We ran r2SCAN on FeIr3 (space group P4/mmm) (under biaxial strain of +3.6% in the (110) plane) and found that its DOS near EF (about ±0.4 eV) is 0.985 states/eV per atom, its Γ-point frequency of the computational cell's topmost phonon branch is 190.7 cm^-1, its largest local spin magnetic moment μ_spin is 3.350 Bohr magnetons, its strain energy is 64.24 meV per atom and its half-trace of the in-plane stress tensor (compression negative) is 19.22 GPa.